{"compound": "YbBr2 (ytterbium(II) bromide)", "space_group": "Pnnm, no. 58", "system": "(010) surface, film 16.9 angstroms in thickness", "method": "DFT-r2SCAN", "remark": "doubtful: two programs disagree under PBEsol; 4f levels left out", "theoretical smallest valence-to-conduction band gap at the same k-point [eV]": 5.213}
{"compound": "InScSe3Zn", "space_group": "Cmcm, no. 63", "method": "DFT-PBEsol", "K_0 [GPa]": 34}
{"compound": "IrMgZn2", "space_group": "I-4m2, no. 119", "method": "PET-MAD-S 1.6 (machine-learned potential)", "elastic modulus C44 [GPa]": 78.37, "Poisson's ratio (Voigt–Reuss–Hill average)": 0.297, "polycrystalline longitudinal sound velocity [km/s]": 4.484, "polycrystalline transverse sound velocity [km/s]": 2.409, "Debye temperature from elastic wave velocities [K]": 329.5}
{"compound": "S4Se2TaW2", "system": "antimony on the tantalum site in a sheet, site fraction 1/5", "method": "DFT-PBEsol", "cell length a [Å]": 3.248, "b lattice parameter [Å]": 17.06, "separation of the outermost nuclei along the surface normal [Å]": 3.335, "average nearest-neighbor distance at the 6-coordinate dopant site [Å]": 2.641, "change in the in-plane area per atom [%]": 0.911}
{"compound": "Cl4F2KRe", "space_group": "I4/mmm, no. 139", "method": "DFT-PBEsol", "electronic density of states near the Fermi level (within about 0.4 eV) [states/eV per atom]": 0.465, "spin polarization near E_F [%]": 94.50, "highest spin moment of any atom [Bohr magnetons]": 1.405}
{"compound": "Ca2EuPb3Sn", "space_group": "C2/c, no. 15", "method": "DFT-HSE06", "magnetization M [μB/atom]": 1.01}
{"compound": "Pt2S3Se3Ta", "space_group": "Cm, no. 8", "system": "two-dimensional (2D) nanosheet, 2L", "method": "SCAN+rVV10", "electronic density of states near the Fermi level (within about 0.2 eV) [states/eV per atom]": 0.468}
{"compound": "Zr3C2", "space_group": "Immm", "method": "BEEF-vdW", "electronic density of states near the Fermi level (within about 0.4 eV) [states/eV per atom]": 0.483}
{"compound": "AlIn2Sb3", "space_group": "Imm2, no. 44", "system": "(010) surface, film 20.3 angstroms in thickness", "method": "DFT (LDA)", "remark": "doubtful: it includes the strain energy of another functional's geometry", "specific surface energy [J m⁻²]": 0.53}
{"compound": "La2LuP5Y2", "space_group": "C2/m, no. 12", "method": "DFT-PBEsol", "formation energy from the elements [eV/atom]": -1.58}
{"compound": "Mg5RhAg", "space_group": "P4/mmm", "system": "Ni substituting for Rh, 1 in 4", "method": "DFT-PBEsol", "electronic density of states near the Fermi level (within about 0.4 eV) [states/eV per atom]": 0.426}
{"compound": "BiCuF2S", "space_group": "Cmcm, no. 63", "method": "DFT-PBEsol", "K_0 [GPa]": 49}
{"compound": "Ba6PdSr2", "space_group": "Fm-3m, no. 225", "method": "DFT-HSE06", "theoretical band-gap energy [eV]": 0.00}
{"compound": "NiTi", "space_group": "Pnma, no. 62", "system": "molybdenum on the titanium site, site fraction 1/16", "method": "DFT-r2SCAN", "cell length a [Å]": 5.131, "b lattice parameter [Å]": 4.080, "c lattice constant [Å]": 5.088, "average nearest-neighbor distance at the 11-coordinate dopant site [Å]": 2.661, "relative variation of the volume per atom [%]": -0.265}
{"compound": "MnIr2Ni6", "space_group": "P-1", "system": "(001) surface, 21.6 Å film", "method": "r²SCAN+rVV10", "remark": "not the ground state", "WF [eV]": 4.49}
{"compound": "fluorite-type AuIn2", "method": "HISS", "electronic density of states near the Fermi level (within about 0.4 eV) [states/eV per atom]": 0.260}
{"compound": "ordered In0.875Ga0.125Se0.625S0.375", "space_group": "Pm, no. 6", "system": "two-dimensional (2D) nanosheet, 2L", "method": "r²SCAN+D3(BJ)", "conduction-band effective mass [m_e]": 0.20}
{"compound": "Ir4Al", "space_group": "I4/m", "system": "(101) surface, 9.7 Å film", "method": "DFT-HSE06", "remark": "doubtful: it includes the strain energy of another functional's geometry", "specific surface energy [J m⁻²]": 3.05}
{"compound": "Al3GaP3Sb", "space_group": "Amm2", "method": "DFT-HSE06", "Debye temperature from elastic wave velocities [K]": 433.6}
{"compound": "NbTa4Ti2", "space_group": "P-1, no. 2", "system": "(010) surface, film 6.1 angstroms in thickness", "method": "DFT-HSE06", "theoretical band-gap energy [eV]": 0.00}
{"compound": "IrNb", "space_group": "P21/m, no. 11", "system": "(001) surface, film 14.6 angstroms in thickness", "method": "DFT-HSE06", "electronic density of states near the Fermi level (within about 0.2 eV) [states/eV per atom]": 0.565}
{"compound": "InLa6Sn2", "space_group": "P-62m, no. 189", "method": "DFT-PBEsol", "electronic density of states near the Fermi level (within about 0.2 eV) [states/eV per atom]": 1.273, "isotropic shear modulus μ (Hill approximation) [GPa]": 14.09, "Young's modulus E in the Hill approximation [GPa]": 38.49, "elastic modulus C11 [GPa]": 72.59, "elastic modulus C12 [GPa]": 43.03, "elastic modulus C13 [GPa]": 39.25}
{"compound": "CuSiY", "space_group": "P-6m2, no. 187", "system": "(11-20) surface, film 16.3 angstroms in thickness", "method": "TM", "remark": "doubtful: it includes the strain energy of another functional's geometry", "specific surface energy [J m⁻²]": 1.87}
{"compound": "PdV5", "space_group": "C2/m, no. 12", "system": "(110) surface, film 11.4 angstroms in thickness", "method": "WC", "electronic density of states near the Fermi level (within about 0.2 eV) [states/eV per atom]": 1.022}
{"compound": "In8Mg4Sr", "space_group": "C2/m, no. 12", "system": "neutral magnesium interstitial, 26-atom supercell, elemental reference states", "method": "DFT-r2SCAN", "E_form [eV]": 0.90}
{"compound": "AlCoF6", "space_group": "R-3, no. 148", "system": "(10-10) surface, film 4.3 angstroms in thickness", "method": "HSEsol", "remark": "doubtful: this k-mesh is coarse for a metal", "electron affinity [eV]": 7.83}
{"compound": "Pt8Ni", "space_group": "I4/mmm", "system": "(001) surface, 7.7 Å film", "method": "DFT-HSE06", "remark": "doubtful: it includes the strain energy of another functional's geometry", "specific surface energy [J m⁻²]": 1.85}
{"compound": "BaCaFeN2", "space_group": "C2/m, no. 12", "system": "(010) surface, film 9.9 angstroms in thickness", "method": "DFT-r2SCAN", "remark": "not the ground state", "average nearest-neighbor distance [Å]": 2.099, "slab thickness d between the centres of the outermost atoms [Å]": 7.731, "shortest interatomic distance [Å]": 1.814}
{"compound": "BaGa5", "space_group": "P6/mmm, no. 191", "method": "MACE-MPA-0 (machine-learned potential)", "average volume per atom [Å^3/atom]": 23.5}
{"compound": "Ge2Si4Sn", "space_group": "P1, no. 1", "system": "arsenic on the tin site (next to 1 Ge, 1 Si and 2 Sn), site fraction 1/4", "method": "DFT-r2SCAN", "substitutional energy [eV]": -0.13}
{"compound": "AuC2GeHf4", "space_group": "Amm2, no. 38", "method": "DFT-r2SCAN", "cell length a [Å]": 13.72, "b lattice parameter [Å]": 3.294, "c lattice constant [Å]": 5.703, "D_calc [g/cc]": 12.98, "average nearest-neighbor distance [Å]": 2.429, "mean interatomic distance between germanium and its 6 nearest neighbouring atoms [Å]": 2.845}
{"compound": "C6Hf5Ti", "space_group": "P-3m1, no. 164", "system": "neutral carbon vacancy defect (site 3 of 3), 36-site supercell", "method": "DFT-r2SCAN", "average outward relaxation of the first-neighbor shell around the defect [Å]": 0.100, "greatest distance moved by any host atom [Å]": 0.101}